DFT results

amorphous SiO$_2$ after drying, with exposed, strained Si and a free OH coverage of 1.4 per nm², reaction Ge2H6 → GeH2(GeH3)* + H* (opening one of the surface's Si-O bonds), 1.45 nm² periodic slab, gas held at 10 Pa by transition-state theory on HSE06-D3(BJ)//r2SCAN+rVV10 (remark: r2SCAN+rVV10 missed its lab check on sticking probabilities; one patch of a glass that a learned potential made; the slab has a lower form) => Arrhenius activation energy of the surface reaction starting from the adsorbed state at 250 °C 0.67 eV, log10 of the first-order rate constant for reaction of the adsorbed species, in s⁻¹, at 250 °C 4.7, base-10 logarithm of the reverse rate coefficient in s⁻¹ at 250 °C 0.7, lg(r$_f$ / s⁻¹) per site, reverse reaction excluded, T = 250 °C -1.5